compound & functional & remark & shortest Si-Cu distance (adsorbate Si, surface Cu) [Å] & shortest H-Cu distance (adsorbate H, surface Cu) [Å] & longest Si-H bond length in the adsorbate [Å] & adsorbate Si–Si bond length [Å] \\
\hline
Cu(111) with adsorbed Si$_2$H$_6$ & rev-vdW-DF2 & an adsorbate has partly split & 2.36 & 1.73 & 1.61 & 2.90 \\